free-standing wurtzite (P6_3mc) AlN(0001) slab with 7 cation layers, 2×2 cell, 3 pairs of OH⁻ (+ face) and H⁺ (− face), 1 Al → La per 33 Å² cell, dopants in the outermost cation plane at the − face by LDA on r2SCAN+rVV10 geometries (remark: the same calculation in r2SCAN+rVV10 missed its lab check; includes a lasting rearrangement of the host) → energy change on moving La from the middle of the film to the given site (negative if favorable) -1.862 eV per La